First-principles data

The (001) face of gold diantimonide [Pa-3] (t_film = 10.2 Å) was studied in DFT (r2SCAN), where its work function Φ equals 4.38 eV.
The (100) surface of TiMoSi2 [Pmn21] (5.9 Å film) was studied in DFT-PBE, where its work function Φ equals 4.42 eV.
A (100) film of CuAu2Pt3 (thickness: approx. 9 Å, indexing: ordered cell) was studied in revPBE, where its work function Φ equals 4.86 eV.
Within DFT (r2SCAN), the (100) surface of WMo5 [C2/m] (11.5 Å film) is found to have a work function Φ of 4.05 eV.
Within DFT (r2SCAN), a (0001) film of nickel (roughly 8 Å in thickness, outermost Ni sites occupied by Pd) is found to have a work function Φ of 5.13 eV.
Within DFT (r2SCAN), the (100) face of NiRuSi2 [P2_1] (t_film = 4.6 Å) is found to have a work function Φ of 4.48 eV.
The (100) face of rhodium germanide [Pnma] (t_film = 11.3 Å) was studied in DFT (r2SCAN), where its work function Φ equals 4.64 eV.
Within DFT (LDA), a Cd atom occupying an In lattice site in a sheet of indium monotelluride (site fraction 1/18) (remark: doubtful) is found to have a work function Φ of 5.25 eV.
The (110) surface of Li2AuGa [F-43m] (8.7 Å film) was studied in AM05, where its work function Φ equals 3.62 eV.
Within DFT-PBE, the (100) face of Pb2Pd [I4/mcm] (t_film = 10.5 Å) is found to have a work function Φ of 3.86 eV.
Within r2SCAN+rVV10, the (100) surface of Co3Ni2Si10 [C2/m] (10.9 Å film) is found to have a work function Φ of 5.07 eV.
Within DFT-PBEsol, the (010) face of HfTi2CN2 [Immm] (t_film = 8.9 Å) is found to have a work function Φ of 3.10 eV.
Within LAK, the (100) face of marcasite-type ruthenium diantimonide (t_film = 15.0 Å) is found to have a work function Φ of 4.53 eV.
Within DFT-PBEsol, the (11-20) face of hexagonal molybdenum phosphide (t_film = 4.8 Å) is found to have a work function Φ of 4.79 eV.
The (010) surface of Au3Ag [C2/m] (7.2 Å film) was studied in PW91, where its work function Φ equals 4.51 eV.
A (001) film of nickel monoaluminide (ca. 10 Å thick, in the ordered crystal's own setting, outermost Al sites occupied by Sn) was studied in DFT (LDA), where its work function Φ equals 4.41 eV.
The (11-20) face of Ga2CO [P3m1] (t_film = 8.3 Å) was studied in WC (remark: doubtful), where its work function Φ equals 5.08 eV.
The (110) face of Ru2VTa [P4/mmm] (t_film = 6.2 Å) was studied in DFT-PBE, where its work function Φ equals 4.39 eV.
A sheet of α-silver(II) fluoride (2-layer-thick film) was studied in PBE+D3, where its work function Φ equals 7.21 eV.
The (001) face of NbHf2N3 [Immm] (t_film = 19.0 Å) was studied in rVV10, where its work function Φ equals 3.99 eV.
The (001) surface of CoPtGeSi [P21] (5.5 Å film) was studied in DFT-PBE, where its work function Φ equals 5.21 eV.
A P atom occupying a S lattice site (3-fold site) in a sheet of bismuth sulfide (8.33% P-doped) was studied in DFT-PBEsol (remark: doubtful), where its work function Φ equals 6.21 eV.
Within DFT-PBEsol, the (010) face of lithium tantalate [Cmcm] (t_film = 15.0 Å) is found to have a work function Φ of 5.38 eV.
Within DFT-PBEsol, the (001) surface of rock-salt MnO [Fm-3m] (8.7 Å film) (remark: not the ground state) is found to have a work function Φ of 3.15 eV.
A sheet of InGaSTe was studied in DFT-PBEsol (remark: doubtful), where its work function Φ equals 4.55 eV.
Within DFT-PBE, the (111) surface of L12 PdAu3 [Pm-3m] (7.0 Å film) is found to have a work function Φ of 5.29 eV.
The (10-10) surface of Sc2Al [P63/mmc] (16.8 Å film) was studied in DFT-PBEsol, where its work function Φ equals 3.70 eV.
Within DFT-PBEsol, the (100) face of NiCoFe [I4mm] (t_film = 6.1 Å) is found to have a work function Φ of 4.48 eV.
The (100) face of PtHfGe2 [Pmn2_1] (t_film = 7.6 Å) was studied in DFT-PBE, where its work function Φ equals 4.34 eV.
The (0001) face of Ag3Au [P6_3/mmc] (t_film = 4.7 Å) was studied in DFT-PBEsol, where its work function Φ equals 4.93 eV.
The (100) face of diindium pentatelluride [I4/m] (t_film = 4.0 Å) was studied in DFT-PBEsol, where its work function Φ equals 5.57 eV.
A P atom occupying a Te lattice site (next to 1 Hf and 2 Pt) in a sheet of PtHfSe3Te (25% P-doped) was studied in DFT-PBEsol (remark: doubtful), where its work function Φ equals 5.10 eV.